DFT results

ordered PbTe0.5S0.5 in R-3m, #166, neutral O interstitial (O(i)), 28 atoms/cell by HSE06@PBE → calculated widest gap near the Fermi level 0.940 eV, calculated gap between filled and empty levels 0.940 eV
PtPdTe4(010) surface in P2_1/c, #14, 10.2 Å thick film by LDA (remark: doubtful: it includes the strain energy of another functional's geometry) → surface energy 0.65 J/m2
VNbC2 in R-3m, neutral C vacancy, 28-atom cell, from the pure elements by PBE → formation energy -0.32 eV
CoNi2Si6(10-10) surface in P-3m1, #164, 13.0 Å thick film by PBE (remark: doubtful: it includes the strain energy of another functional's geometry) → surface energy 1.54 J/m2
Ge3Si3N8 in R-3m, neutral N vacancy (next to 3 Ge and 1 Si), 28-atom cell, from the pure elements by PBE (remark: doubtful: it includes the strain energy of another functional's geometry) → formation energy 3.34 eV
Pb3C2Ge in P3m1, #156 by PBE → lattice constant a 3.982 Å, lattice constant c 10.33 Å, density 8.406 g/cm³, mean distance to the nearest neighbour 2.398 Å, shortest distance between two atoms 2.295 Å
Ta3TiC4 in Pm-3m, W substituting for Ti, 12.5% W by PBE → density of states within about 0.4 eV of the Fermi level 0.293 states/eV per atom
Si2CGe(010) surface in Cm, #8, 3.4 Å thick film by LDA → ionization potential 5.10 eV